DFT results

With GGA-PBEsol, we obtain for a neutral Ta vacancy (site 2 of 2) in Ta3PbS6 (P63/mcm) (40-atom cell, from the pure elements) a formation energy of 5.09 eV.
Calculations on a neutral Nb self-interstitial in NbTe5 (Cmcm) (in the niobium-rich limit, using a cell of 36 atoms) with rVV10 yield a formation energy of 0.14 eV.
Calculations on a neutral Se-site vacancy (site 1 of 3) in HgZn5S3Se3 (Pmm2) (24 atoms per supercell, pure elements as reference) with r²SCAN yield a formation energy of 1.82 eV.
Calculations on neutral S on the Se site (site 4 of 5) in Be2Zn4SSe5 (P3m1) (48 atoms per supercell, pure elements as reference) with optB86b-vdW (remark: doubtful: it includes the strain energy of another functional's geometry) yield a formation energy of -0.61 eV.